## YAgBi2 (P4/nmm)
DFT (r2SCAN) results
phonon-limited resistivity at 300 K: 22.6 μΩ cm

## SrH2Cl4 (Fdd2, orthorhombic)
DFT (r2SCAN) results
density: 2.12 g/cm³
energy above competing phases: 45 meV/atom
cohesive energy: 3.18 eV/atom

## Ti2AlN (P63/mmc, hexagonal)
DFT (r2SCAN) results
ratio of the second-greatest to the greatest of the three principal plasma energies: 1
share of sunlight that a flat surface absorbs: 47 %
transmittance of daylight through a film 10 nm thick: 24 %
plasmonic quality −ε1/ε2 at 633 nm: 0.00
reflectance at 633 nm: 43 %
contrast of the reflectance between polarisations at 633 nm: 7 points

## AgZn2GaS4 (I-4, tetragonal), bands: hse06, direction: fastest, kelvin: 300, field: 20, length: 50
ensemble Monte Carlo (on r2SCAN's valleys corrected by HSE06) results
mean velocity of electrons over their first 50 nm at 20 kV/cm: 0.73 10⁷ cm/s
electron mobility along the field by Monte Carlo: 560 cm²/(V s)

## TmAgO2 (R-3m, rhombohedral)
hybrid DFT (HSE06) results
density: 8.11 g/cm³
energy above competing phases: -17 meV/atom

## Mg3Ir2P2 (Cmcm, orthorhombic), (021) surface plane
DFT (r2SCAN) results
surface energy: 1.22 J/m2

## K2CdO2 (Pbcn, orthorhombic), (100) surface plane
DFT (r2SCAN) results
ionization energy: 2.98 eV

## FeB-type hafnium monoboride
DFT (r2SCAN) results
mean ε2 of the transitions between bands from 800 to 2500 nm: 12.2
mean absorption of a small sphere in water from 700 to 1350 nm: 8.4 μm² per μm³
mean absorption of a small sphere in water from 400 to 700 nm: 14.1 μm² per μm³